Computed values

Within PBE+D3(BJ), Ti$_{2}$Se$_{2}$STe in P3m1 (at 8 GPa) is found to have a calculated band gap of 0.00 eV. Within DFT (PBEsol), Sr$_{4}$MgZr$_{3}$O$_{10}$ in I$\bar{4}$m2 is found to have a density of 4.423 g/cm³, a mean distance to the nearest neighbour of 2.296 Å, a lattice constant a of 4.105 Å, a lattice constant c of 36.02 Å and a mean distance from the Zr site to its first shell of neighbours of 2.054 Å. TaTi2Al6 in C222 was studied in DFT (PBEsol), where its volume equals 16.5 Å³/atom. Within HSE06@PBE, In$_{2}$AlP$_{3}$ in P3m1 (+2% biaxial strain in the (11-20) plane, other dimensions held) is found to have a calculated smallest direct gap of 1.416 eV.